am-InGaZnO4, O atom (bonded to 1 In, 1 Ga and 2 Zn; 2.80 Å from the defect) at interstitial H (charge -1; as a hydroxyl; nearest metals Ga at 2.3 Å, Ga at 2.4 Å, Ga at 2.7 Å, Zn at 2.7 Å and Zn at 2.7 Å) | r2SCAN (remark: such values missed their lab check; a learned potential made the glass; the structure isn't a minimum in HSE06; it may ionize in a larger cell; metals trap two of the electrons, and in HSE06 such forms are almost never as stable as charge +1; includes a lasting rearrangement of the glass) | ¹⁷O NMR quadrupolar coupling parameter C_Q: -2.38 MHz | electric field gradient asymmetry parameter: 0.84